Computed values

r²SCAN+rVV10 predicts that TlPt2Se3 (space group P-3m1) has a lattice contribution to the thermal conductivity along a at 300 K (Boltzmann transport, r2SCAN functional) of 4.23 W m⁻¹ K⁻¹, a lattice thermal conductivity along the b axis at 300 K (BTE, r2SCAN) of 4.23 W m⁻¹ K⁻¹, a r2SCAN BTE lattice thermal conductivity along c at 300 K of 0.74 W m⁻¹ K⁻¹, a mean free path above which phonons carry half of the heat at 300 K (Boltzmann transport, r²SCAN) of 37.8 nm, an isotope-pure κ_ph at T = 300 K, averaged over directions (BTE, r2SCAN) of 3.19 W m⁻¹ K⁻¹ and a r2SCAN BTE 4ph share of heat-carrying phonon scattering at T = 300 K of 8.9 %.